Computed values

CaMnNiP2 (100) surface (I-4m2), 3.8 Å thick film
functional: LDA
work function Φ: 4.02 eV